According to r²SCAN, HfTi3N2 (P-3m1) has a colour CIELAB (L*) of 75, a colour CIELAB (a*) of -1, a colour CIELAB (b*) of 4 and a colour CIELAB (C*) of 4.
At the r²SCAN level, La2CuAl7 (P-4m2) shows a colour CIELAB (L*) of 83, a colour CIELAB (a*) of 1, a colour CIELAB (b*) of 2 and a colour CIELAB (C*) of 2.
According to r²SCAN, Nb2PtZn3 (P63/mmc) has a colour CIELAB (L*) of 78, a colour CIELAB (a*) of 3, a colour CIELAB (b*) of 1 and a colour CIELAB (C*) of 3.
According to r²SCAN, La2Rh4Sn3 (Cmce) has a colour CIELAB (L*) of 76, a colour CIELAB (a*) of 0.00, a colour CIELAB (b*) of 4 and a colour CIELAB (C*) of 4.
At the r²SCAN level, Ca3MgZn8 (R3m) shows a colour CIELAB (L*) of 89, a colour CIELAB (a*) of 1, a colour CIELAB (b*) of -2 and a colour CIELAB (C*) of 2.
According to r²SCAN, Ba2CuGa3Sn4 (P-4m2) has a colour CIELAB (L*) of 81, a colour CIELAB (a*) of 1, a colour CIELAB (b*) of 0.00 and a colour CIELAB (C*) of 1.
At the r²SCAN level, LaMnGe3 (P63/mmc) shows a colour CIELAB (L*) of 78, a colour CIELAB (a*) of 2, a colour CIELAB (b*) of -1 and a colour CIELAB (C*) of 2.
According to r²SCAN, Ni5Rh2Zn (Fmmm) has a colour CIELAB (L*) of 86, a colour CIELAB (a*) of 1, a colour CIELAB (b*) of 2 and a colour CIELAB (C*) of 3.
According to r²SCAN, VFeRh2 (I4/mmm) has a colour CIELAB (L*) of 85, a colour CIELAB (a*) of 0.00, a colour CIELAB (b*) of -2 and a colour CIELAB (C*) of 2.
At the r²SCAN level, TiAuIn (P63/mmc) shows a colour CIELAB (L*) of 72, a colour CIELAB (a*) of 1, a colour CIELAB (b*) of -1 and a colour CIELAB (C*) of 1.
According to r²SCAN, Pd3Cd2In (Cmmm) has a colour CIELAB (L*) of 78, a colour CIELAB (a*) of 9, a colour CIELAB (b*) of 15 and a colour CIELAB (C*) of 18.
At the r²SCAN level, Ti4CO (I41md) shows a colour CIELAB (L*) of 76, a colour CIELAB (a*) of -1, a colour CIELAB (b*) of 4 and a colour CIELAB (C*) of 4.
According to r²SCAN, SrRhGa4 (Cmcm) has a colour CIELAB (L*) of 85, a colour CIELAB (a*) of 1, a colour CIELAB (b*) of 4 and a colour CIELAB (C*) of 5.
According to r²SCAN, LaNiSi (P63/mmc) has a colour CIELAB (L*) of 74, a colour CIELAB (a*) of 0.00, a colour CIELAB (b*) of 3 and a colour CIELAB (C*) of 3.
According to r²SCAN, Ti6PtC4 (Cmcm) has a colour CIELAB (L*) of 74, a colour CIELAB (a*) of 0.00, a colour CIELAB (b*) of -1 and a colour CIELAB (C*) of 1.
At the r²SCAN level, Sc3PtGa3Ge2 (P-62m) shows a colour CIELAB (L*) of 77, a colour CIELAB (a*) of -1, a colour CIELAB (b*) of -2 and a colour CIELAB (C*) of 2.
At the r²SCAN level, SrNi2Ge2 (I4/mmm) shows a colour CIELAB (L*) of 71, a colour CIELAB (a*) of -4, a colour CIELAB (b*) of -4 and a colour CIELAB (C*) of 5.
According to r²SCAN, Ca7Sb3O2 (I4/mmm) has a colour CIELAB (L*) of 56, a colour CIELAB (a*) of -2, a colour CIELAB (b*) of -14 and a colour CIELAB (C*) of 14.
According to r²SCAN, Y3IrAu2Zn3 (P-62m) has a colour CIELAB (L*) of 78, a colour CIELAB (a*) of 3, a colour CIELAB (b*) of 4 and a colour CIELAB (C*) of 5.
According to r²SCAN, ScZrPdCu (F-43m) has a colour CIELAB (L*) of 70, a colour CIELAB (a*) of 7, a colour CIELAB (b*) of 13 and a colour CIELAB (C*) of 14.
According to r²SCAN, CaIrZnGa (Cmc21) has a colour CIELAB (L*) of 81, a colour CIELAB (a*) of 1, a colour CIELAB (b*) of 4 and a colour CIELAB (C*) of 5.
According to r²SCAN, Ca2PtGe2Si (Fmmm) has a colour CIELAB (L*) of 71, a colour CIELAB (a*) of -6, a colour CIELAB (b*) of -1 and a colour CIELAB (C*) of 6.
At the r²SCAN level, BaPd4Ag2 (I4/mmm) shows a colour CIELAB (L*) of 72, a colour CIELAB (a*) of 4, a colour CIELAB (b*) of 0.00 and a colour CIELAB (C*) of 4.
At the r²SCAN+rVV10 level, Ba2Au3ZnBi4 (P-4m2) shows a colour CIELAB (L*) of 76, a colour CIELAB (a*) of 0.00, a colour CIELAB (b*) of 0.00 and a colour CIELAB (C*) of 1.
According to r²SCAN, Mg4Ag2Ga (R-3m) has a colour CIELAB (L*) of 92, a colour CIELAB (a*) of -1, a colour CIELAB (b*) of 0.00 and a colour CIELAB (C*) of 1.
At the r²SCAN level, Ir2CuInB (P4/mmm) shows a colour CIELAB (L*) of 72, a colour CIELAB (a*) of -1, a colour CIELAB (b*) of 5 and a colour CIELAB (C*) of 5.
At the r²SCAN level, Sr2Ca2Ni3C5 (C2/m) shows a colour CIELAB (L*) of 65, a colour CIELAB (a*) of 0.00, a colour CIELAB (b*) of 4 and a colour CIELAB (C*) of 4.
According to r²SCAN, YTi2Rh4Al (R-3m) has a colour CIELAB (L*) of 76, a colour CIELAB (a*) of -2, a colour CIELAB (b*) of 6 and a colour CIELAB (C*) of 6.
At the r²SCAN level, CaLaNi4Si2 (P-6m2) shows a colour CIELAB (L*) of 75, a colour CIELAB (a*) of -2, a colour CIELAB (b*) of 4 and a colour CIELAB (C*) of 5.
According to r²SCAN, AlZr4N3 (P63/mmc) has a colour CIELAB (L*) of 85, a colour CIELAB (a*) of -6, a colour CIELAB (b*) of 7 and a colour CIELAB (C*) of 9.
At the r²SCAN level, Y6CuSe5 (C2/m) shows a colour CIELAB (L*) of 63, a colour CIELAB (a*) of 5, a colour CIELAB (b*) of 17 and a colour CIELAB (C*) of 18.
According to r²SCAN, Cu5AuZn6 (Cmmm) has a colour CIELAB (L*) of 83, a colour CIELAB (a*) of 6, a colour CIELAB (b*) of 5 and a colour CIELAB (C*) of 8.